Computed values

| compound | space group | functional | result |
|---|---|---|---|
| Hf2Nb2Zn | I4/mmm | HISS | volume 19 Å³/atom |
| Mg2NbN3 | C2/c | r²SCAN | density 4.144 g/cm³; mean distance to the nearest neighbour 2.007 Å; lattice constant a 9.485 Å; lattice constant b 6.153 Å; lattice constant c 5.700 Å; β of the conventional cell 117.8 ° |
| lead zinc sulfide (Pb4ZnS5) | R-3m | r²SCAN | hole mass (harmonic mean over directions) 0.186 m_e |
| intermetallic Pd2Tl3 | P-3m1 | HSE03 | computed band gap 0.0 eV |